DFT results

Task: estimate the r2SCAN meta-GGA result for ZrMoSi (#62).
Answer: root mean square Fermi speed 0.36 ×10⁶ m/s, coupling weighted logarithmic mean phonon energy 23 meV, coupling weighted root mean square phonon energy 26 meV, lambda times mean square phonon energy 240 meV², phonon energy below which half of lambda lies 23 meV and highest phonon energy 50 meV

Q: What does r2SCAN meta-GGA give for PtSi2 (Pnnm)?
A: The root mean square Fermi speed is 0.54 ×10⁶ m/s, the coupling weighted logarithmic mean phonon energy is 18 meV, the coupling weighted root mean square phonon energy is 26 meV, the lambda times mean square phonon energy is 280 meV², the phonon energy below which half of lambda lies is 15 meV and the highest phonon energy is 57 meV.

Q: What does r2SCAN meta-GGA give for Zr$_3$GaN (#63)?
A: The root mean square Fermi speed is 0.43 ×10⁶ m/s, the coupling weighted logarithmic mean phonon energy is 21 meV, the coupling weighted root mean square phonon energy is 26 meV, the lambda times mean square phonon energy is 270 meV², the phonon energy below which half of lambda lies is 20 meV and the highest phonon energy is 64 meV.

Task: estimate the r2SCAN meta-GGA result for Au5Sn (R32).
Answer: root mean square Fermi speed 1.07 ×10⁶ m/s, coupling weighted logarithmic mean phonon energy 5.8 meV, coupling weighted root mean square phonon energy 7.7 meV, lambda times mean square phonon energy 34 meV², phonon energy below which half of lambda lies 5.7 meV and highest phonon energy 16 meV

Task: estimate the r2SCAN meta-GGA result for TmNiGa (#62).
Answer: root mean square Fermi speed 0.41 ×10⁶ m/s, coupling weighted logarithmic mean phonon energy 10 meV, coupling weighted root mean square phonon energy 14 meV, lambda times mean square phonon energy 89 meV², phonon energy below which half of lambda lies 10 meV and highest phonon energy 28 meV

Q: What does r2SCAN meta-GGA give for La$_6$Mg$_{23}$P (#225)?
A: The root mean square Fermi speed is 0.22 ×10⁶ m/s, the states of both spins at Fermi level is 0.94 per eV per atom, the electron phonon coupling lambda is 0.50, the transport electron phonon coupling is 0.48, the phonon energy below which half of the transport coupling lies is 12 meV and the phonon energy below which half of the resistivity at 77 K lies is 9.8 meV.

Q: What does r2SCAN meta-GGA give for TmAl (Pbcm)?
A: The root mean square Fermi speed is 0.29 ×10⁶ m/s, the coupling weighted logarithmic mean phonon energy is 14 meV, the coupling weighted root mean square phonon energy is 18 meV, the lambda times mean square phonon energy is 130 meV², the phonon energy below which half of lambda lies is 12 meV and the highest phonon energy is 44 meV.

Task: estimate the PBEsol + spin-orbit coupling result for YHfPd$_4$Al$_2$ (#187).
Answer: root mean square Fermi speed 0.49 ×10⁶ m/s, coupling weighted logarithmic mean phonon energy 14 meV, coupling weighted root mean square phonon energy 18 meV, lambda times mean square phonon energy 120 meV², phonon energy below which half of lambda lies 15 meV and highest phonon energy 39 meV

Task: estimate the r2SCAN meta-GGA result for SrPdGeN (#129).
Answer: root mean square Fermi speed 0.58 ×10⁶ m/s, coupling weighted logarithmic mean phonon energy 21 meV, coupling weighted root mean square phonon energy 27 meV, lambda times mean square phonon energy 270 meV², phonon energy below which half of lambda lies 22 meV and highest phonon energy 98 meV

Task: estimate the PBEsol + spin-orbit coupling result for YPt$_2$In (#194).
Answer: root mean square Fermi speed 0.47 ×10⁶ m/s, coupling weighted logarithmic mean phonon energy 11 meV, coupling weighted root mean square phonon energy 13 meV, lambda times mean square phonon energy 68 meV², phonon energy below which half of lambda lies 11 meV and highest phonon energy 24 meV

Task: estimate the r2SCAN meta-GGA result for Sc$_6$InS$_4$ (#63).
Answer: root mean square Fermi speed 0.26 ×10⁶ m/s, coupling weighted logarithmic mean phonon energy 18 meV, coupling weighted root mean square phonon energy 22 meV, lambda times mean square phonon energy 190 meV², phonon energy below which half of lambda lies 19 meV and highest phonon energy 47 meV

Task: estimate the r2SCAN meta-GGA result for ErOs2Si2 (I4/mmm).
Answer: root mean square Fermi speed 0.54 ×10⁶ m/s, coupling weighted logarithmic mean phonon energy 16 meV, coupling weighted root mean square phonon energy 24 meV, lambda times mean square phonon energy 210 meV², phonon energy below which half of lambda lies 14 meV and highest phonon energy 54 meV

Task: estimate the r2SCAN meta-GGA result for LaPtSi$_2$ (#63).
Answer: root mean square Fermi speed 0.71 ×10⁶ m/s, coupling weighted logarithmic mean phonon energy 19 meV, coupling weighted root mean square phonon energy 25 meV, lambda times mean square phonon energy 220 meV², phonon energy below which half of lambda lies 21 meV and highest phonon energy 45 meV

Task: estimate the r2SCAN meta-GGA result for SrRu$_2$B$_2$ (#139).
Answer: root mean square Fermi speed 0.30 ×10⁶ m/s, coupling weighted logarithmic mean phonon energy 21 meV, coupling weighted root mean square phonon energy 32 meV, lambda times mean square phonon energy 380 meV², phonon energy below which half of lambda lies 20 meV and highest phonon energy 88 meV

Task: estimate the r2SCAN meta-GGA result for La$_7$Ni$_{16}$ (#121).
Answer: root mean square Fermi speed 0.18 ×10⁶ m/s, coupling weighted logarithmic mean phonon energy 10 meV, coupling weighted root mean square phonon energy 14 meV, lambda times mean square phonon energy 77 meV², phonon energy below which half of lambda lies 11 meV and highest phonon energy 31 meV

Task: estimate the r2SCAN meta-GGA result for A15 trimolybdenum silicide (#223).
Answer: root mean square Fermi speed 0.66 ×10⁶ m/s, coupling weighted logarithmic mean phonon energy 25 meV, coupling weighted root mean square phonon energy 27 meV, lambda times mean square phonon energy 310 meV², phonon energy below which half of lambda lies 25 meV and highest phonon energy 44 meV

Q: What does r2SCAN meta-GGA give for ZrCuSi$_2$ (#129)?
A: The root mean square Fermi speed is 0.56 ×10⁶ m/s, the coupling weighted logarithmic mean phonon energy is 26 meV, the coupling weighted root mean square phonon energy is 29 meV, the lambda times mean square phonon energy is 330 meV², the phonon energy below which half of lambda lies is 25 meV and the highest phonon energy is 47 meV.

Task: estimate the r2SCAN meta-GGA result for WRh3 (P63/mmc).
Answer: root mean square Fermi speed 0.38 ×10⁶ m/s, coupling weighted logarithmic mean phonon energy 21 meV, coupling weighted root mean square phonon energy 22 meV, lambda times mean square phonon energy 210 meV², phonon energy below which half of lambda lies 22 meV and highest phonon energy 33 meV

Task: estimate the PBEsol + spin-orbit coupling result for Sc$_4$HfN$_4$ (#166).
Answer: root mean square Fermi speed 0.44 ×10⁶ m/s, coupling weighted logarithmic mean phonon energy 40 meV, coupling weighted root mean square phonon energy 47 meV, lambda times mean square phonon energy 740 meV², phonon energy below which half of lambda lies 40 meV and highest phonon energy 73 meV

Task: estimate the PBEsol + spin-orbit coupling result for LaSbTe (#129).
Answer: root mean square Fermi speed 0.88 ×10⁶ m/s, coupling weighted logarithmic mean phonon energy 10 meV, coupling weighted root mean square phonon energy 12 meV, lambda times mean square phonon energy 51 meV², phonon energy below which half of lambda lies 11 meV and highest phonon energy 18 meV

Task: estimate the PBEsol + spin-orbit coupling result for Rh6SnSb (Fm-3m).
Answer: root mean square Fermi speed 0.28 ×10⁶ m/s, coupling weighted logarithmic mean phonon energy 16 meV, coupling weighted root mean square phonon energy 18 meV, lambda times mean square phonon energy 140 meV², phonon energy below which half of lambda lies 17 meV and highest phonon energy 30 meV

Task: estimate the r2SCAN meta-GGA result for C40 TiSi2 (P6222).
Answer: root mean square Fermi speed 0.59 ×10⁶ m/s, coupling weighted logarithmic mean phonon energy 31 meV, coupling weighted root mean square phonon energy 34 meV, lambda times mean square phonon energy 390 meV², phonon energy below which half of lambda lies 33 meV and highest phonon energy 53 meV

Task: estimate the PBEsol + spin-orbit coupling result for D019 WIr$_3$.
Answer: root mean square Fermi speed 0.46 ×10⁶ m/s, coupling weighted logarithmic mean phonon energy 19 meV, coupling weighted root mean square phonon energy 20 meV, lambda times mean square phonon energy 140 meV², phonon energy below which half of lambda lies 19 meV and highest phonon energy 27 meV

Task: estimate the PBEsol + spin-orbit coupling result for shandite Ni$_3$Sn$_2$S$_2$.
Answer: root mean square Fermi speed 0.35 ×10⁶ m/s, coupling weighted logarithmic mean phonon energy 15 meV, coupling weighted root mean square phonon energy 20 meV, lambda times mean square phonon energy 150 meV², phonon energy below which half of lambda lies 14 meV and highest phonon energy 50 meV